Within HSE, Fr5Pb2F9 (I4/mmm) is found to have a calculated E_gap of 3.44 eV.